At the r2SCAN meta-GGA level, the recoil ejection of Hf from the surface of initially clean m-HfO$_{2}$($\bar{1}$11) carrying 0.8 added HF per nm² (out-of-plane outward kick to Hf, surface bonds 6 Hf-O and 1 Hf-F, 1.71 Å below the highest atom, 1.31 nm² cell, T 0 K) (remark: not checked against measurements) shows a single-point removal energy of neutral Hf with no geometry optimization of 26.09 eV.

According to RPBE on r2SCAN geometries, the recoil ejection of GeH from the surface of Ge(100)-(2×1) with one SH and one H on each dimer, all SH on the same side of the dimer row (GeH with 3 Ge-Ge bonds to the surface given a translational kick straight out along the normal, its Ge starting 2.34 Å under the highest atom, in a 1.28 nm² cell at 0 K) (remark: the same calculation in r2SCAN missed its lab check on differences between elements' cohesive energies) has a frozen-geometry removal energy E$_{rem}$ of neutral GeH of 4.61 eV.